ordered W0.5Mo0.5Si2 (space group #65), neutral vacancy on the Mo sublattice (VMo), 36-atom cell by AM05 → DOS within ~0.4 eV of E_F 0.123 states/eV per atom
FeCoNi (100) surface (space group #12), 5.9 Å film by r2SCAN → DOS within ~0.2 eV of E_F 0.886 states/eV per atom, spin polarisation near the Fermi level -70.59 %, largest on-site spin moment 2.689 μ_B